First-principles data

Within DFT-LDA, Ba2CoAu (No. 160) (remark: doubtful: it includes the strain energy of another functional's geometry) is found to have an energy of formation of 0.0 eV/atom.
CO2 (Pbcn) (at 1.5 GPa) was studied in HSE06+D3, where its calculated band gap equals 8.4 eV.